When α-GaGeTe is calculated with rev-vdW-DF2, the D_calc is 5.28 g/cm^3 and the signed distance to the hull of all other phases (positive above) is 2 meV per atom. When GaGeTe (R-3m) is measured, the density is 5.46 g/cm³ (rhombohedral, calculated from lattice parameters, X-ray).

When rock salt ScSb in Fm-3m is calculated with r²SCAN+rVV10, the D_calc is 5.50 g/cm^3, the signed distance to the hull of all other phases (positive above) is -198 meV per atom, the cohesive energy is 4.64 eV per atom and the density of states at the Fermi level is 0.15 per eV per atom. In the lab, ScSb (Fm-3m) shows a cohesive energy of 774 kJ/mol (heats of formation).

When monoclinic tantalum molybdenum selenide Ta2MoSe6 in Cm is calculated with r²SCAN+rVV10, the D_calc is 7.98 g/cm^3, the signed distance to the hull of all other phases (positive above) is 17 meV per atom, the cohesive energy is 5.18 eV per atom and the density of states at the Fermi level is 0.62 per eV per atom.

When Y2Ni2Si in Immm is calculated with r2SCAN, the D_calc is 6.04 g/cm^3, the signed distance to the hull of all other phases (positive above) is 9 meV per atom, the cohesive energy is 5.09 eV per atom and the density of states at the Fermi level is 0.69 per eV per atom.

When ZrPH in P-6m2 is calculated with r²SCAN+rVV10, the D_calc is 5.30 g/cm^3, the signed distance to the hull of all other phases (positive above) is -139 meV per atom, the cohesive energy is 5.14 eV per atom and the density of states at the Fermi level is 0.00 per eV per atom.

We ran r²SCAN+rVV10 on Cs7Ag2Cl10 in I-4m2 and found that its D_calc is 4.12 g/cm^3, its signed distance to the hull of all other phases (positive above) is 81 meV per atom, its cohesive energy is 3.15 eV per atom and its density of states at the Fermi level is 0.25 per eV per atom.

When tetragonal cesium copper manganese fluoride Cs2CuMnF6 in I4/mmm is calculated with r²SCAN+U, the D_calc is 5.03 g/cm^3.

When GaH2Br5 in P1 is calculated with r²SCAN+rVV10, the D_calc is 3.68 g/cm^3, the signed distance to the hull of all other phases (positive above) is 13 meV per atom and the cohesive energy is 2.46 eV per atom.

When orthorhombic scandium zirconium germanide ScZrGe2 in Amm2 is calculated with r2SCAN, the D_calc is 6.18 g/cm^3, the signed distance to the hull of all other phases (positive above) is 3 meV per atom, the cohesive energy is 5.25 eV per atom and the density of states at the Fermi level is 0.35 per eV per atom.

When monoclinic Cs3NiO2(O2)2 in C2/m is calculated with r²SCAN+U, the D_calc is 3.70 g/cm^3 and the signed distance to the hull of all other phases (positive above) is 37 meV per atom.

We ran r2SCAN on BaYFe3O7 in P312 and found that its D_calc is 4.83 g/cm^3 and its cohesive energy is 5.74 eV per atom.

When monoclinic MgAlH4(BH4) in P2 is calculated with r²SCAN+rVV10, the D_calc is 1.19 g/cm^3, the signed distance to the hull of all other phases (positive above) is 119 meV per atom and the cohesive energy is 2.85 eV per atom.

When monoclinic RbGd(CO3)2 in C2/c is calculated with r²SCAN+rVV10, the D_calc is 4.43 g/cm^3, the signed distance to the hull of all other phases (positive above) is -49 meV per atom and the cohesive energy is 6.09 eV per atom.

When tetragonal sodium iron oxide Na3FeO4 in I-42m is calculated with r²SCAN+U, the D_calc is 2.86 g/cm^3.

When Ta3V3IrAu in R3 is calculated with r2SCAN, the D_calc is 14.37 g/cm^3, the cohesive energy is 6.34 eV per atom and the density of states at the Fermi level is 0.78 per eV per atom.

When KFeP in P4/nmm (no spin) is calculated with r2SCAN, the D_calc is 2.78 g/cm^3, the cohesive energy is 3.34 eV per atom and the density of states at the Fermi level is 0.52 per eV per atom.

When KCuS2 in Cmcm (no spin) is calculated with r2SCAN, the D_calc is 2.48 g/cm^3 and the cohesive energy is 3.33 eV per atom.

When CdCrO3(SO4) in P21 is calculated with r2SCAN, the D_calc is 3.12 g/cm^3 and the cohesive energy is 4.30 eV per atom.

We ran r²SCAN+U on tetragonal chromium vanadium oxide CrV2O6 in P42nm and found that its D_calc is 4.73 g/cm^3.

We ran PBE on monoclinic intermetallic CeMg8Al in C2/m and found that its D_calc is 2.59 g/cm^3, its signed distance to the hull of all other phases (positive above) is 43 meV per atom, its cohesive energy is 2.01 eV per atom and its density of states at the Fermi level is 0.96 per eV per atom.

We ran PBE on rhombohedral ErOBr in R-3m and found that its D_calc is 6.39 g/cm^3 and its signed distance to the hull of all other phases (positive above) is -64 meV per atom.

We ran LDA on orthorhombic ordered BiI1.5Cl1.5 in Fdd2 and found that its D_calc is 5.31 g/cm^3.

When hexagonal cesium vanadium fluoride CsVF3 in P63/mmc is calculated with PBE+U, the D_calc is 4.03 g/cm^3.

When monoclinic iron oxide Fe2O3 in C2/c is calculated with HSE06, the D_calc is 4.89 g/cm^3. As measured, Fe2O3 (α, R-3c) has a density of 5.24 g/cm³ (mineral).